Q: What does r2SCAN+rVV10 give for O-deficient, Er-doped monoclinic Hf₀.₅Zr₀.₅O₂ (P21/c), 18.8% of cation sites holding Er and 4.69% of O sites empty for charge neutrality (fully relaxed, single Hf₁₃Zr₁₃Er₆O₆₁ SQS)?
A: The average QTAIM atomic charge of Er is 2.20 e, the average QTAIM atomic charge of Hf is 2.72 e, the average QTAIM atomic charge of Zr is 2.66 e and the average QTAIM atomic charge of O is -1.36 e.